Calculated properties

Cs2PdTe2 (Pmmn) by DD-r2SCANH with spin-orbit coupling → calculated band gap 1.48 eV
Fe5Co4Si (R-3m) by r2SCAN → net moment 1.99 μB/atom
hexagonal BN by r2SCAN+D4 → calculated band gap 4.79 eV; vs observed: band gap 6.4 eV (hexagonal, approximate)
Zn2Sn3Ta2O13 (P-1) by r2SCAN → energy of formation -2.23 eV/atom
Co7Ga (Fm-3m) by r2SCAN → net moment 1.49 μB/atom
La8Sc3Al4HfO24 (P4/m), (120) surface plane by r2SCAN → surface energy 1.41 J/m2
Nb2MoB2 (P4/mbm) by r2SCAN → energy of formation -0.72 eV/atom
K3ScF6 (Ia-3) by r2SCAN+rVV10 → net moment 0.00 μB/atom
C2F4 (P21/c) by r2SCAN+rVV10 → net moment 0.00 μB/atom
KHf12B16Bi7 (Pm) by r2SCAN+rVV10 → net moment 0.00 μB/atom
Li5TaO5 (C2/m), (010) surface plane by r2SCAN → ionization energy 5.72 eV
Ag3TaF8 (C2/c) by r2SCAN+rVV10 → energy of formation -2.41 eV/atom